Within rev-vdW-DF2, the reaction Ta(N(CH3)2)5(NH)* → Ta(N(CH3)2)5* + NH* on N-terminated ε-TaN(10-11) is found to have a Ta-N distance in the transition state (breaking bond) of 3.00 Å, a magnitude of the transition state's imaginary frequency (rigid slab) of 38 cm-1, a net Bader charge on the adsorbate in the transition state of -1.14 e and a zero-point correction to the forward barrier of 0.00 eV.